Computed values

At the RPBE level, Ti at the Mo(110)/Ru(0001) coincidence interface (one solute atom per 1.05 nm², matched at 15:16 surface cells, rotated by 24.7°, Ru strained by 3% and 0.9%) (remark: the same calculation in r2SCAN missed its lab check; an idealized interface, with no sites tried inside the Ru) shows a Δ(2γ_int) per solute atom in the Rice-Wang model, solute on the Mo fracture surface (negative = embrittling) of 0.00 eV.
According to r2SCAN, the Al3Sc(111)/Ru(0001) coincidence interface containing interstitial oxygen (one solute atom per 0.87 nm², matched at 3:13 surface cells, rotated by 16.1°, Ru strained by 2.7% and 2.7%) (remark: this method missed its lab check; an idealized interface, with no sites tried inside the Ru; the conductor would break within itself first) has a solute-induced change in the work of separation per solute atom in the Rice-Wang model, solute on the Al3Sc side after fracture (negative = embrittling) of -1.13 eV and a segregation-induced change in W_sep per unit area (solute staying on the Al3Sc fracture surface) of -0.21 J/m2.
According to PBEsol, B solute at the bcc Mo Σ5 (001) twist grain boundary (one solute atom per 0.99 nm²) (remark: only its sign in r2SCAN was checked against measurements) has a Rice-Wang strengthening energy per solute atom (positive = strengthening, negative = embrittling), solute in its most stable site on either fracture surface of 0.36 eV.
At the PBEsol level, Cl substituting for Al at the coincidence interface of Al3Sc(111) with N-terminated TiN(111) (one solute atom per 0.87 nm², matched at 1:4 surface cells, rotated by 0°, TiN strained by -3.4% and -3.4%) (remark: the same calculation in r2SCAN missed its lab check; an idealized interface, with no sites tried inside the TiN; the fracture surfaces are metastable; the conductor would break within itself first) shows a solute-induced change in the work of separation per solute atom in the Rice-Wang model, solute on the TiN side after fracture (negative = embrittling) of -0.97 eV.
At the PBEsol level, Ir(C) Σ11 (113)/[1-10] symmetric tilt grain boundary, fcc Ir host with C at the boundary (one solute atom per 0.86 nm²) (remark: only its sign in r2SCAN was checked against measurements) shows a Rice-Wang strengthening energy per solute atom (positive = strengthening, negative = embrittling), solute in its most stable site on either fracture surface of -1.71 eV.
According to PBEsol, S at the coincidence interface of Rh(111) with Si-terminated 3C-SiC(111) (one solute atom per 0.75 nm², matched at 4:3 surface cells, rotated by 30°, SiC strained by 0.7% and 0.7%) (remark: the same calculation in r2SCAN missed its lab check; an idealized interface, with no sites tried inside the SiC; the conductor would break within itself first) has a Δ(2γ_int) per solute atom in the Rice-Wang model, solute on the Rh fracture surface (negative = embrittling) of -2.83 eV.
At the PBEsol level, interstitial O at the coincidence interface of tetragonal MoSi2(110) with TiN(001) (one solute atom per 1.06 nm², matched at 6:12 surface cells, rotated by 1.7°, TiN strained by 2.7% and -3.8%) (remark: the same calculation in r2SCAN missed its lab check; an idealized interface, with no sites tried inside the TiN) shows a solute-induced change in the work of separation per solute atom in the Rice-Wang model, solute on the TiN side after fracture (negative = embrittling) of -0.55 eV.
According to PBEsol, hcp Ru (10-11)[1-210] symmetric tilt grain boundary containing Mg (one solute atom per 0.66 nm²) (remark: only its sign in r2SCAN was checked against measurements) has a Δ(2γ_int) per solute atom in the Rice-Wang model, solute in the as-cleaved position (negative = embrittling) of -1.33 eV.
At the PBEsol level, carbon impurity at the CSL Σ3 (112)[1-10] symmetric tilt boundary in face-centred cubic copper (one solute atom per 0.63 nm²) (remark: only its sign in r2SCAN was checked against measurements) shows a Rice-Wang strengthening energy per solute atom (positive = strengthening, negative = embrittling), solute in its most stable site on either fracture surface of -0.13 eV.
According to RPBE, Si at the Σ9 (114)[1-10] symmetric tilt grain boundary in fcc Rh (one solute atom per 1.23 nm²) (remark: only its sign in r2SCAN was checked against measurements; the fracture surfaces are metastable) has a Δ(2γ_int) per solute atom in the Rice-Wang model, solute in the as-cleaved position (negative = embrittling) of -0.37 eV.
At the PBEsol level, Cl substituting for Ir at the metastable form of the coincidence interface of IrAl(110) with O-terminated α-quartz SiO2(0001) (one solute atom per 1.27 nm², matched at 10:6 surface cells, rotated by 0°, SiO2 strained by 1.4% and -0.6%) (remark: the same calculation in r2SCAN missed its lab check; an idealized interface, with no sites tried inside the SiO2; the partner has distorted; the clean interface may be only metastable; the conductor would break within itself first; the fracture surfaces are metastable; the bare oxygen-rich face may have a lower form) shows a solute-induced change in the work of separation per solute atom in the Rice-Wang model, solute on the IrAl side after fracture (negative = embrittling) of -1.02 eV.
At the r2SCAN+rVV10 level, Ag at the Cu(111)/h-BN interface (coherent, 2 BN layers) (one solute atom per 0.66 nm², matched at 1:1 surface cells, rotated by 0°, BN strained by 0.7% and 0.7%) (remark: the same calculation in r2SCAN missed its lab check; an idealized interface, with no sites tried inside the BN) shows a Δ(2γ_int) per solute atom in the Rice-Wang model, solute on the Cu fracture surface (negative = embrittling) of -0.06 eV and an areal change in interface separation energy caused by the solute, solute left on the Cu surface of -0.01 J/m2.
At the RPBE level, zirconium at the coincidence-lattice interface of molybdenum (110) with the oxygen-terminated (0001) face of α-quartz SiO2 (one solute atom per 1.19 nm², matched at 17:6 surface cells, rotated by 4.7°, SiO2 strained by -0.9% and -4.3%) (remark: the same calculation in r2SCAN missed its lab check; an idealized interface, with no sites tried inside the SiO2; the partner has distorted; the conductor would break within itself first; the fracture surfaces are metastable; the bare oxygen-rich face may have a lower form) shows a Δ(2γ_int) per solute atom in the Rice-Wang model, solute on the Mo fracture surface (negative = embrittling) of 0.71 eV.
According to PBEsol, interfacial Cl in the Mo(110)/Ti-TiN(111) coincidence interface (Ti-terminated TiN) (one solute atom per 0.98 nm², matched at 14:13 surface cells, rotated by 0.8°, TiN strained by 0.2% and -2.7%) (remark: the same calculation in r2SCAN missed its lab check; an idealized interface, with no sites tried inside the TiN) has a solute-induced change in the work of separation per solute atom in the Rice-Wang model, solute on the TiN side after fracture (negative = embrittling) of -5.19 eV.
According to RPBE, Si-for-Al substitution at the Σ5 (310)[001] symmetric tilt grain boundary in IrAl of CsCl type (one solute atom per 0.85 nm²) (remark: not checked against measurements) has a Rice-Wang strengthening energy per solute atom (positive = strengthening, negative = embrittling), solute in its most stable site on either fracture surface of -0.64 eV.
At the r2SCAN level, substitutional S on the Ru site at the Σ3 (111)[1-10] symmetric tilt grain boundary of CsCl-type RuAl (one solute atom per 0.62 nm²) (remark: not checked against measurements; the fracture surfaces are metastable) shows a Rice-Wang strengthening energy per solute atom (positive = strengthening, negative = embrittling), solute in its most stable site on either fracture surface of -2.55 eV, a ΔW_sep per unit area with the solute on its preferred fracture surface, at the most stable site of -0.66 J/m2 and a free-surface segregation energy ΔE_seg^FS in RuAl, relative to the solute on a substitutional bulk site, for the most stable site on either fracture surface (negative = segregation favored) of -3.88 eV.
According to PBEsol, Cl_Si at the (011) twin boundary of MnP-type NiSi (one solute atom per 0.66 nm²) (remark: not checked against measurements) has a Rice-Wang strengthening energy per solute atom (positive = strengthening, negative = embrittling), solute in its most stable site on either fracture surface of -3.49 eV.
At the PBEsol level, interstitial C at the coincidence interface of C54 TiSi2(001) with Si-terminated 3C-SiC(111) (one solute atom per 0.59 nm², matched at 3:7 surface cells, rotated by 10.7°, SiC strained by 1.6% and 1%, with a the shortest axis and c the longest) (remark: the same calculation in r2SCAN missed its lab check; an idealized interface, with no sites tried inside the SiC; includes a transfer of charge that parted faces wouldn't have) shows a solute-induced change in the work of separation per solute atom in the Rice-Wang model, solute on the SiC side after fracture (negative = embrittling) of -0.05 eV.
At the RPBE level, S substituting for Ni at the Σ5 (210)[001] symmetric tilt grain boundary in CsCl-type NiAl (one solute atom per 0.73 nm²) (remark: not checked against measurements) shows a Rice-Wang strengthening energy per solute atom (positive = strengthening, negative = embrittling), solute in its most stable site on either fracture surface of -2.72 eV.
According to PBEsol, Ru-site Cu at the commensurate RuAl(110)/TiN(111) heterointerface, Ti-terminated on the TiN side (one solute atom per 1.64 nm², matched at 13:21 surface cells, rotated by 11.3°, TiN strained by 1.7% and -1.2%) (remark: the same calculation in r2SCAN missed its lab check; an idealized interface, with no sites tried inside the TiN; the conductor would break within itself first) has a solute-induced change in the work of separation per solute atom in the Rice-Wang model, solute on the RuAl side after fracture (negative = embrittling) of -0.62 eV.
At the PBEsol level, C at the Rh(111)/Ti(0001) coincidence interface (one solute atom per 1.00 nm², matched at 16:13 surface cells, rotated by 13.9°, Ti strained by 1.6% and 1.6%) (remark: the same calculation in r2SCAN missed its lab check; an idealized interface, with no sites tried inside the Ti; a lower structure may exist; the conductor would break within itself first) shows a Δ(2γ_int) per solute atom in the Rice-Wang model, solute on the Ti fracture surface (negative = embrittling) of -1.05 eV.
At the RPBE level, Cl at the coincidence interface of Ir(111) with Ti-terminated TiN(111) (one solute atom per 1.02 nm², matched at 16:13 surface cells, rotated by 13.9°, TiN strained by 0.8% and 0.8%) (remark: the same calculation in r2SCAN missed its lab check; an idealized interface, with no sites tried inside the TiN; the conductor would break within itself first) shows a Δ(2γ_int) per solute atom in the Rice-Wang model, solute on the Ir fracture surface (negative = embrittling) of -4.42 eV.
At the r2SCAN level, Al substituting for Co at the Σ9 (221)[1-10] symmetric tilt grain boundary in fluorite CoSi2 (one solute atom per 1.27 nm²) (remark: not checked against measurements; the fracture surfaces are metastable) shows a Δ(2γ_int) per solute atom in the Rice-Wang model, solute in the as-cleaved position (negative = embrittling) of -0.67 eV, a change in the Griffith work of interfacial separation due to the solute (solute left at the site where cleavage finds it) of -0.08 J/m2 and a ΔE_seg,surf vs substitutional site in bulk CoSi2, as-cleaved solute position, negative if bound of -1.48 eV.
According to PBEsol, sulfur at the coincidence-lattice interface between Rh(111) and the N-terminated (000-1) face of wurtzite-structure AlN (one solute atom per 0.75 nm², matched at 4:3 surface cells, rotated by 30°, AlN strained by -0.1% and -0.1%) (remark: the same calculation in r2SCAN missed its lab check; an idealized interface, with no sites tried inside the AlN; includes a transfer of charge that parted faces wouldn't have) has a solute-induced change in the work of separation per solute atom in the Rice-Wang model, solute on the AlN side after fracture (negative = embrittling) of -1.94 eV.